We ran GGA-PBEsol on a thin film exposing the (101̄0) face of GaTa₂C (slab thickness of about 8 Å, indexed in the ordered cell, Ga atoms nearest the surface replaced with Li) and found that its electronic DOS in a window of about ±0.2 eV centered on the Fermi energy is 0.542 states/eV per atom.
When Hf₂CN (No. 12) is calculated with SevenNet-l3i5 (machine-learned potential), the ΔHf is -1.4 eV atom⁻¹.
When the (11-20) surface of Sn4GeSeTe4 (R3m) (8.7 Å film) is calculated with r²SCAN, the conduction band minimum below the vacuum level is 4.0 eV.
We ran HSE06@PBE on the LuNaO₂ (001) surface (No. 141) (10.1 Å slab) and found that its calculated bandgap energy is 4.5 eV.
When the tetragonal tungsten silicide (001) surface (No. 139) (15.6 Å slab) is calculated with GGA-PBE (remark: doubtful: it includes the strain energy of another functional's geometry), the surface energy is 2.5 J/m2.
We ran DFT-LDA on phosphorus-site germanium (GeP) in CuCaP (No. 194) (sublattice concentration 1/8) (remark: doubtful: it includes the strain energy of another functional's geometry) and found that its energy of substitution is 1.4 eV.
When a 2D sheet of 2H-stannic sulfide (3L) is calculated with PBE+D3(BJ), the cleavage energy is 0.3 J/m2.
When a neutral molybdenum-site vacancy (VMo) (next to 9 Al and 3 Cu) in Al₇CuMo₂Ta (No. 8) (33-atom simulation cell, with respect to the elemental phases) is calculated with GGA-PBEsol, the formation enthalpy is 0.9 eV.
We ran r²SCAN on Sr2CrO4Cl (Pbcm) and found that its maximum local spin moment is 0.745 μB.
When ordered Na₂Se₂.₅S₀.₅ (No. 8) is calculated with r2SCAN+rVV10, the ΔHf is -0.8 eV atom⁻¹.
We ran DFT-LDA on the iron diantimonide (001) surface (No. 58) (4.7 Å slab) (remark: doubtful) and found that its surface energy is 1.2 J/m2.
When carbon-site phosphorus (PC) in TiHfCSi (No. 26) (sublattice concentration 1/8) is calculated with GGA-PBE, the length of lattice vector a is 3.387 Å, the unit-cell edge length b is 4.824 Å, the cell length c is 6.644 Å, the mean dopant-site bond length (CN = 2) is 2.320 Å and the per-atom volume change ΔV/V0 is 2.450 %.
When arsenic-site phosphorus (PAs) in ThCr2Si2-type Ru₂BaAs₂ (No. 139) (sublattice concentration 1/10) is calculated with GGA-PBE, the electronic DOS in a window of about ±0.4 eV centered on the Fermi energy is 0.406 states/eV per atom.
We ran PBE+D3(BJ) on a 2D sheet of ZrHf₂S₆ (No. 162) (2L) and found that its ionization potential (IP) is 6.3 eV.
When the ε-iron monosilicide (001) surface (8.8 Å slab) is calculated with r²SCAN (remark: doubtful), the surface energy is 2.7 J/m2.
We ran GGA-PBE on the ordered LiTa₀.₅Nb₀.₅O₃ (112̄0) surface (No. 148) (10.4 Å slab) (remark: doubtful: the cells may differ in a second way, such as a distortion that only some of them made, so their differences needn't come from the stated change) and found that its ionization potential (IP) is 6.8 eV.